Bi2UO6 (P-3m1), ε_biax = +2% in the (0001) plane | PBEsol (remark: without LO-TO splitting) | highest Γ-point phonon frequency: 639 cm^-1